DFT results

Within r2SCAN, CoTa4P (I422) is found to have an electric field gradient Vzz at Ta of -20.3 ×10²¹ V/m², an EFG asymmetry parameter η at the Ta site of 0.88, a Ta quadrupolar coupling magnitude of 1556 MHz, a highest Ta NQR frequency of 306 MHz, an electric field gradient Vzz at Co of 7.28 ×10²¹ V/m² and an EFG asymmetry parameter η at the Co site of 0.00.

Li8TiO6 (P63cm) was studied in r2SCAN, where its electric field gradient Vzz at Ti equals 3.33 ×10²¹ V/m², its EFG asymmetry parameter η at the Ti site equals 0.00, its Ti quadrupolar coupling magnitude equals 19.9 MHz and its highest Ti NQR frequency equals 4.26 MHz.

Within r2SCAN, CuPdTa3 (I4mm) is found to have an electric field gradient Vzz at Pd of -2.42 ×10²¹ V/m², an EFG asymmetry parameter η at the Pd site of 0.00, a Pd quadrupolar coupling magnitude of 38.6 MHz, a highest Pd NQR frequency of 11.6 MHz, an electric field gradient Vzz at Cu of -0.45 ×10²¹ V/m² and an EFG asymmetry parameter η at the Cu site of 0.00.

Within r2SCAN, Y12Ni6Au (Im-3) is found to have an electric field gradient Vzz at Y of -3.17 ×10²¹ V/m², an EFG asymmetry parameter η at the Y site of 0.47, an electric field gradient Vzz at Ni of 5.74 ×10²¹ V/m², an EFG asymmetry parameter η at the Ni site of 0.98, a Ni quadrupolar coupling magnitude of 22.5 MHz and a highest Ni NQR frequency of 12.9 MHz.

NaSrBO3 (P21/c) was studied in r2SCAN, where its electric field gradient Vzz at Na equals 1.02 ×10²¹ V/m², its EFG asymmetry parameter η at the Na site equals 0.80, its Na quadrupolar coupling magnitude equals 2.57 MHz, its highest Na NQR frequency equals 1.42 MHz, its electric field gradient Vzz at Sr equals 3.93 ×10²¹ V/m² and its EFG asymmetry parameter η at the Sr site equals 0.66.

Within r2SCAN+rVV10, Tl2LiRbTe2 (Pmc2_1) is found to have an electric field gradient Vzz at Rb of -2.95 ×10²¹ V/m², an EFG asymmetry parameter η at the Rb site of 0.80, a Rb quadrupolar coupling magnitude of 9.54 MHz, a highest Rb NQR frequency of 5.25 MHz, an electric field gradient Vzz at Li of 0.21 ×10²¹ V/m² and an EFG asymmetry parameter η at the Li site of 0.01.

Within r2SCAN+rVV10, C13H16Ru (P-1) is found to have an electric field gradient Vzz at Ru of -6.06 ×10²¹ V/m², an EFG asymmetry parameter η at the Ru site of 0.47, a Ru quadrupolar coupling magnitude of 67.4 MHz and a highest Ru NQR frequency of 19.4 MHz.

Within r2SCAN, SrLi2SiSe4 (I-42m) is found to have an electric field gradient Vzz at Li of 0.169 ×10²¹ V/m², an EFG asymmetry parameter η at the Li site of 0.00, a Li quadrupolar coupling magnitude of 0.164 MHz, a highest Li NQR frequency of 0.082 MHz, an electric field gradient Vzz at Sr of -1.14 ×10²¹ V/m² and an EFG asymmetry parameter η at the Sr site of 0.00.

Within r2SCAN+rVV10, C26H24Br2CuN4O8 (P-1) is found to have an electric field gradient Vzz at Cu of -13.5 ×10²¹ V/m², an EFG asymmetry parameter η at the Cu site of 0.07, a Cu quadrupolar coupling magnitude of 72.1 MHz, a highest Cu NQR frequency of 36.1 MHz, an electric field gradient Vzz at Br of 73.2 ×10²¹ V/m² and an EFG asymmetry parameter η at the Br site of 0.09.

CoTe2O5 (Pbcn) was studied in r2SCAN+U, where its electric field gradient Vzz at Co equals 8.18 ×10²¹ V/m², its EFG asymmetry parameter η at the Co site equals 0.84, its Co quadrupolar coupling magnitude equals 83.1 MHz, its highest Co NQR frequency equals 16.5 MHz, its electric field gradient Vzz at Te equals -48.5 ×10²¹ V/m² and its EFG asymmetry parameter η at the Te site equals 0.51.

Within r2SCAN, IrMn4Nb (F-43m) is found to have an electric field gradient Vzz at Nb of -1.17 ×10²¹ V/m², an EFG asymmetry parameter η at the Nb site of 0.00, a Nb quadrupolar coupling magnitude of 9.06 MHz, a highest Nb NQR frequency of 1.51 MHz, an electric field gradient Vzz at Mn of 1.38 ×10²¹ V/m² and an EFG asymmetry parameter η at the Mn site of 0.34.

Ga9Zr2Y (P4/mmm) was studied in r2SCAN, where its electric field gradient Vzz at Y equals 2.76 ×10²¹ V/m², its EFG asymmetry parameter η at the Y site equals 0.00, its electric field gradient Vzz at Zr equals -1.68 ×10²¹ V/m², its EFG asymmetry parameter η at the Zr site equals 0.00, its Zr quadrupolar coupling magnitude equals 7.14 MHz and its highest Zr NQR frequency equals 2.14 MHz.